compound & system & method & remark & result \\
\hline
a free-standing (001) film of 12 cation layers cut from polar orthorhombic (Pca21) HfO2 & polar axis c, bare, faces named by its polarization as cut & r2SCAN+rVV10 & not checked against measurements; the film left that phase as it relaxed, and what it became depends on the search; the phase may yet survive in DFT; a lower form may have been missed & average M–O_2c bond length on the positive polar face 2.02 Å; average Bader charge on O atoms bonded to 2 cations at the positively polarized surface -1.27 e; average M–O_3c bond length on the positive polar face 2.06 Å; average Bader charge on O atoms bonded to 3 cations at the positively polarized surface -1.29 e; average M–O_4c bond length on the positive polar face 2.26 Å; average Bader charge on O atoms bonded to 4 cations at the positively polarized surface -1.35 e \\
cleavage of the MoCl$_{3}$–S bond in gas-phase MoSCl$_{3}$ & - & B2GP-PLYP-D3(BJ)//ωB97X-D3(BJ) & not checked against measurements & bond dissociation energy at 0 K 4.42 eV \\